Calculated properties

crystal & symmetry & system & theory & density of states N(E) averaged over approximately E_F ± 0.4 eV [states/eV per atom] \\
\hline
orthorhombic TaWN2 & Imm2 & neutral Ta on the W site, 32-atom supercell & DFT-PBE & 0.350 \\